## Br2 Fe1 Rb1 S1 (Immm)
r2SCAN+rVV10 results
computed Eg: 1.6 eV

## CaRhIn (Pnma)
r²SCAN results
computed Eg: 0.0 eV